Computed values

DD-PBE0 on HSE06 geometries gives Cr replacing Zn in wurtzite zinc monoxide (charge +1, spin 3/2, about Cs symmetry, nucleus: Zn with 4 O at 1.95 to 2.03 Å, 3.29 Å from the atom with the most spin, mean of 2 alike) a C_Q(⁶⁷Zn) of 10.8 MHz and a Voronoi atomic spin population ρ of 0.004 electrons.